First-principles data

Calculations on the Li–F complex (Li_{Zn}–F_{O}) in ZnGaInO4 [P2/m] (cation-ordered structure, O site coordinated by 3 In + 1 Zn (mean distance 2.12 Å), total magnetic moment 2 μB for q = +2 and 1 μB for q = +1) with HSE06 (remark: one charge would lose its carrier to a band; such values missed their lab check) yield an effective phonon energy (charge +2, along the +2/+1 configuration coordinate) of 28 meV, a relaxation energy (charge +1, from the geometry of charge +2) of 1.19 eV, a Huang Rhys factor (charge +1, from the geometry of charge +2) of 31, an effective phonon energy (charge +1, along the +2/+1 configuration coordinate) of 34 meV and an emission width at 0 K (electron capture at charge +2) of 0.52 eV.
With HSE06, we obtain for antisite N on the O sublattice (N_{O}) in Si2N2O [Cmc2_1] (N↑ − N↓ equivalent to 2 μB at q = +1 and 1 μB at q = 0, higher-lying local minimum at q = 0) (remark: such values missed their lab check) an effective phonon energy (charge +1, along the +1/0 configuration coordinate) of 44 meV, a relaxation energy (charge 0, from the geometry of charge +1) of 0.99 eV, a Huang Rhys factor (charge 0, from the geometry of charge +1) of 17 and an effective phonon energy (charge 0, along the +1/0 configuration coordinate) of 48 meV.
Calculations on Li on the Be site (Li_{Be}) in α-BeO (μ_tot(q = 0) = 1 μB, μ_tot(q = -1) = 0 μB) with HISS (remark: such values missed their lab check) yield an effective phonon energy (charge 0, along the 0/-1 configuration coordinate) of 83 meV, a relaxation energy (charge -1, from the geometry of charge 0) of 1.73 eV, a Huang Rhys factor (charge -1, from the geometry of charge 0) of 16, an effective phonon energy (charge -1, along the 0/-1 configuration coordinate) of 101 meV and an emission width at 0 K (electron capture at charge 0) of 0.98 eV.
Calculations on F on O's site next to Lu on Hf's site in monoclinic HfO2 [P21/c] (on the O site with 3 Hf neighbours at a mean 2.08 Å, net spin 1 μB at charge +1 and 0 μB at charge 0) with HSE06 (remark: such values missed their lab check) yield an effective phonon energy (charge +1, along the +1/0 configuration coordinate) of 25 meV, a relaxation energy (charge 0, from the geometry of charge +1) of 1.31 eV, a Huang Rhys factor (charge 0, from the geometry of charge +1) of 39, an effective phonon energy (charge 0, along the +1/0 configuration coordinate) of 29 meV and an emission width at 0 K (electron capture at charge +1) of 0.56 eV.
Calculations on Fe on the La site (Fe_{La}) in hexagonal La2O3 [P-3m1] (μ_tot(q = +1) = 6 μB, μ_tot(q = 0) = 5 μB) with r2SCAN (remark: the spin is unsure; such values missed their lab check) yield an effective phonon energy (charge +1, along the +1/0 configuration coordinate) of 17 meV, a relaxation energy (charge 0, from the geometry of charge +1) of 0.87 eV, a Huang Rhys factor (charge 0, from the geometry of charge +1) of 29, an effective phonon energy (charge 0, along the +1/0 configuration coordinate) of 23 meV and an emission width at 0 K (electron capture at charge +1) of 0.45 eV.
Calculations on Mg on Sn's site in rutile SnO2 [P42/mnm] (net spin 3 μB at charge +1 and 2 μB at charge 0) with HSE06 (remark: the same atoms are lower as another defect; the spin is unsure; such values missed their lab check) yield an effective phonon energy (charge +1, along the +1/0 configuration coordinate) of 30 meV, a relaxation energy (charge 0, from the geometry of charge +1) of 1.06 eV, a Huang Rhys factor (charge 0, from the geometry of charge +1) of 26, an effective phonon energy (charge 0, along the +1/0 configuration coordinate) of 35 meV and an emission width at 0 K (electron capture at charge +1) of 0.46 eV.
With HSE06, we obtain for Zn on the Mg site (Zn_{Mg}) in MgO [Fm-3m] (μ_tot(q = +1) = 1 μB, μ_tot(q = 0) = 0 μB) (remark: such values missed their lab check) an effective phonon energy (charge +1, along the +1/0 configuration coordinate) of 52 meV, a relaxation energy (charge 0, from the geometry of charge +1) of 0.91 eV, a Huang Rhys factor (charge 0, from the geometry of charge +1) of 13, an effective phonon energy (charge 0, along the +1/0 configuration coordinate) of 62 meV and an emission width at 0 K (electron capture at charge +1) of 0.63 eV.
With HSE06, we obtain for Ti on the Hf site (Ti_{Hf}) in ZrHfO4 [Pc] (μ_tot(q = +1) = 1 μB, μ_tot(q = 0) = 0 μB) (remark: the same atoms are lower as another defect; such values missed their lab check) an effective phonon energy (charge +1, along the +1/0 configuration coordinate) of 30 meV, a relaxation energy (charge 0, from the geometry of charge +1) of 1.51 eV, a Huang Rhys factor (charge 0, from the geometry of charge +1) of 39, an effective phonon energy (charge 0, along the +1/0 configuration coordinate) of 34 meV and an emission width at 0 K (electron capture at charge +1) of 0.62 eV.
Calculations on the vacancy–S complex (v_{As}–S_{As}) in cubic GaAs (μ_tot(q = +1) = 1 μB, μ_tot(q = 0) = 0 μB) with r2SCAN (remark: one charge is never the lowest (negative U); one vibration describes it poorly; such values missed their lab check) yield an effective phonon energy (charge +1, along the +1/0 configuration coordinate) of 8 meV, a Huang Rhys factor (charge 0, from the geometry of charge +1) of 31, an effective phonon energy (charge 0, along the +1/0 configuration coordinate) of 9 meV and an emission width at 0 K (electron capture at charge +1) of 0.07 eV.
Calculations on Zn on the Y site (Zn_{Y}) in cubic Y2O3 (Y site type: 6 × O at mean 2.28 Å, spin polarization 3 μB at q = +2 and 2 μB at q = +1, metastable minimum used for q = +1) with HSE06 (remark: the same atoms are lower as another defect; the spin is unsure; such values missed their lab check) yield an effective phonon energy (charge +2, along the +2/+1 configuration coordinate) of 22 meV, a relaxation energy (charge +1, from the geometry of charge +2) of 1.10 eV, a Huang Rhys factor (charge +1, from the geometry of charge +2) of 39 and an effective phonon energy (charge +1, along the +2/+1 configuration coordinate) of 23 meV.
With HSE06, we obtain for F on O's site next to Mg on Si's site in alpha-quartz SiO2 [P3221] (net spin 0 μB at charge +1 and 1 μB at charge 0) (remark: it has rearranged away from the named sites; one vibration describes it poorly; such values missed their lab check) an effective phonon energy (charge +1, along the +1/0 configuration coordinate) of 51 meV, a Huang Rhys factor (charge 0, from the geometry of charge +1) of 200 and an effective phonon energy (charge 0, along the +1/0 configuration coordinate) of 27 meV.
Calculations on the H–N complex (H_{i}–N_{O}) in wurtzite ZnO (N↑ − N↓ equivalent to 1 μB at q = +1 and 0 μB at q = 0, higher-lying local minimum at q = +1) with DD-r²SCAN (remark: one vibration describes it poorly; such values missed their lab check) yield an effective phonon energy (charge +1, along the +1/0 configuration coordinate) of 32 meV, a Huang Rhys factor (charge 0, from the geometry of charge +1) of 35, an effective phonon energy (charge 0, along the +1/0 configuration coordinate) of 36 meV and an emission width at 0 K (electron capture at charge +1) of 0.34 eV.
With HSE06, we obtain for Cu on Al's site in α-Al2O3 [R-3c] (net spin 1 μB at charge +1 and 2 μB at charge 0) (remark: such values missed their lab check) an effective phonon energy (charge +1, along the +1/0 configuration coordinate) of 60 meV, a relaxation energy (charge 0, from the geometry of charge +1) of 0.95 eV, a Huang Rhys factor (charge 0, from the geometry of charge +1) of 12, an effective phonon energy (charge 0, along the +1/0 configuration coordinate) of 65 meV and an emission width at 0 K (electron capture at charge +1) of 0.68 eV.
With HISS, we obtain for a missing Al atom (v_{Al}) in rhombohedral AlLaO3 (μ_tot(q = -2) = 1 μB, μ_tot(q = -3) = 0 μB) (remark: one charge is never the lowest (negative U); such values missed their lab check) an effective phonon energy (charge -2, along the -2/-3 configuration coordinate) of 26 meV, a relaxation energy (charge -3, from the geometry of charge -2) of 1.62 eV, a Huang Rhys factor (charge -3, from the geometry of charge -2) of 49, an effective phonon energy (charge -3, along the -2/-3 configuration coordinate) of 29 meV and an emission width at 0 K (electron capture at charge -2) of 0.60 eV.
With HSE06, we obtain for Sc on Ce's site in ceria (CeO2) [Fm-3m] (net spin 1 μB at charge 0 and 0 μB at charge -1) (remark: such values missed their lab check) an effective phonon energy (charge 0, along the 0/-1 configuration coordinate) of 28 meV, a relaxation energy (charge -1, from the geometry of charge 0) of 1.53 eV, a Huang Rhys factor (charge -1, from the geometry of charge 0) of 47, an effective phonon energy (charge -1, along the 0/-1 configuration coordinate) of 31 meV and an emission width at 0 K (electron capture at charge 0) of 0.56 eV.
Calculations on Cr on the Ge site (Cr_{Ge}) in rutile GeO2 [P4_2/mnm] (μ_tot(q = +1) = 1 μB, μ_tot(q = 0) = 2 μB) with r2SCAN (remark: one charge would lose its carrier to a band; such values missed their lab check) yield an effective phonon energy (charge +1, along the +1/0 configuration coordinate) of 64 meV, a relaxation energy (charge 0, from the geometry of charge +1) of 0.69 eV, a Huang Rhys factor (charge 0, from the geometry of charge +1) of 9.0, an effective phonon energy (charge 0, along the +1/0 configuration coordinate) of 67 meV and an emission width at 0 K (electron capture at charge +1) of 0.55 eV.
With r2SCAN, we obtain for the vacancy–Ca complex (v_{Ga}–Ca_{Ga}) in alpha-GaN (μ_tot(q = +2) = 2 μB, μ_tot(q = +1) = 1 μB) (remark: the same atoms are lower as another defect; one charge would lose its carrier to a band; such values missed their lab check) an effective phonon energy (charge +2, along the +2/+1 configuration coordinate) of 28 meV, a relaxation energy (charge +1, from the geometry of charge +2) of 0.44 eV, a Huang Rhys factor (charge +1, from the geometry of charge +2) of 12, an effective phonon energy (charge +1, along the +2/+1 configuration coordinate) of 27 meV and an emission width at 0 K (electron capture at charge +2) of 0.33 eV.